Task: estimate the DFT-LDA result for the (001) surface of rock-salt PbTe (space group Fm-3m) (19.3 Å film) (remark: doubtful: it includes the strain energy of another functional's geometry).
Answer: surface formation energy 0.3 J m⁻²

Q: What does r²SCAN+rVV10 give for the (100) surface of tetragonal PbSn<sub>4</sub>Se<sub>5</sub> (space group No. 139) (4.2 Å thick film) (remark: doubtful: it includes the strain energy of another functional's geometry)?
A: The surface formation energy is 0.3 J m⁻².

Q: What does LDA (VWN) give for the (001) surface of rock-salt GaN (space group Fm-3m) (12.7 Å film) (remark: doubtful: it includes the strain energy of another functional's geometry)?
A: The surface formation energy is 1.3 J m⁻².

Q: What does PET-OMAD-S+D3(BJ) (machine-learned potential) give for the (010) surface of orthorhombic HfTiO<sub>4</sub> (space group No. 18) (10.1 Å thick film)?
A: The surface formation energy is 1.7 J m⁻².

Task: estimate the PET-OMat-S+D3(BJ) (machine-learned potential) result for the (001) surface of orthorhombic BaCO<sub>3</sub> (space group No. 62) (4.4 Å thick film).
Answer: surface formation energy 0.6 J m⁻²

Task: estimate the GGA-PBE result for the (11-20) surface of trigonal Ga<sub>2</sub>AsSb (space group No. 156) (10.6 Å thick film).
Answer: surface formation energy 0.4 J m⁻²

Task: estimate the MACE-MPA-0 (machine-learned potential) result for the (010) surface of monoclinic GaAl<sub>4</sub>As<sub>5</sub> (space group No. 8) (8.0 Å thick film).
Answer: surface formation energy 0.6 J m⁻²

Q: What does GGA-PBEsol give for the (001) surface of β-GaAlO<sub>3</sub> (22.2 Å thick film)?
A: The surface formation energy is 1.3 J m⁻².

Task: estimate the GGA-PBE result for the (11-20) surface of AlN (9.4 Å thick film).
Answer: surface formation energy 2.2 J m⁻²

Task: estimate the DFT-LDA result for the (0001) surface of gray antimony (Sb) (7.4 Å thick film).
Answer: surface formation energy 0.4 J m⁻²

Task: estimate the GGA-PBEsol result for the (110) surface of chalcopyrite MgSiN<sub>2</sub> (space group No. 122) (9.8 Å thick film) (remark: doubtful: it includes the strain energy of another functional's geometry).
Answer: surface formation energy 2.2 J m⁻²

Task: estimate the PET-MAD-S 1.6 (machine-learned potential) result for the (11-20) surface of Nb2CN (space group P3m1) (5.0 Å film).
Answer: surface formation energy 1.7 J m⁻²